{"compound": "chalcopyrite MgSiAs2", "space_group": "I-42d", "system": "Ru substituting for Mg, 1 in 10", "method": "PBEsol+DMFT", "largest persistent d-electron local moment in the paramagnet [μB]": 1.316, "largest instantaneous d-electron local moment [μB]": 1.797}
{"compound": "AgZnCdAlS4", "space_group": "I-4", "method": "r2SCAN-L", "mean atomic volume [Å^3/atom]": 21.8}